Calculated properties

| formula | space group | system | theory | remark | E<sub>f</sub> [eV per atom] | lab value |
|---|---|---|---|---|---|---|
| ordered ZrGe<sub>0.5</sub>Si<sub>0.5</sub>O<sub>4</sub> | R3m, No. 160 | - | MACE-MPA-0+D3(BJ) (machine-learned potential) | - | -2.7 | - |
| LaPb3 | Pm-3m | - | PBEsol | - | -0.5 | formation enthalpy -206 kJ/mol, or -0.533 eV/atom (AuCu3 type, 298 K, calorimetry) |
| ZrWO<sub>5</sub> | I4mm, No. 107 | - | LDA | - | -2.9 | - |
| PbSi7 | Cm | - | PET-OMAD-S (machine-learned potential) | - | 0.2 | - |
| rock-salt rubidium chloride | - | - | r2SCAN+D3(BJ) | doubtful: it includes the strain energy of another functional's geometry | -2.3 | formation enthalpy -433 kJ/mol (298 K) |
| VGeSi | Fdd2, No. 43 | - | AM05 | - | -0.4 | - |
| Ni<sub>3</sub>Cu<sub>3</sub>Sn<sub>2</sub> | Pmm2, No. 25 | - | MACE-MPA-0 (machine-learned potential) | - | -0.1 | - |
| ordered Hf<sub>0.5</sub>Zr<sub>0.5</sub>N | P3m1, No. 156 | - | revPBE | - | -1.8 | - |
| Pd<sub>3</sub>Cd<sub>4</sub> | C2/m, No. 12 | - | PET-OMat-S (machine-learned potential) | - | -0.2 | - |
| TiNbCo<sub>6</sub> | P4/mmm, No. 123 | - | r2SCAN+rVV10 | doubtful: it includes the strain energy of another functional's geometry | -0.1 | - |
| Ga<sub>4</sub>Al<sub>2</sub>P<sub>3</sub>Sb<sub>3</sub> | P-4m2, No. 115 | P-4m2 configuration, 44% heteroatomic pairs | PBE | - | -0.3 | - |
| Sr<sub>3</sub>Hf<sub>2</sub>TaO<sub>9</sub> | P-3m1, No. 164 | - | SevenNet-0 (machine-learned potential) | - | -3.2 | - |
| GeC (germanium carbide) | Cm, No. 8 | - | PW91 | doubtful: it includes the strain energy of another functional's geometry | 0.6 | - |
| HfPI | P3m1 | - | vdW-DF2 | - | -1.0 | - |
| HfSi<sub>2</sub> (hafnium disilicide) | P6/mmm, No. 191 | - | r2SCAN | - | -0.1 | - |
| TiSeTe | P6<sub>3</sub>mc, No. 186 | - | PW91 | doubtful: it includes the strain energy of another functional's geometry | -0.8 | - |